DFT results

According to DFT (r2SCAN), neutral antisite gallium on the hafnium sublattice (GaHf) (site 2 of 2) in Hf4GaAsN2 in P-6m2, no. 187 (32-atom supercell, referenced to the pure elements) has a formation energy of 3.08 eV.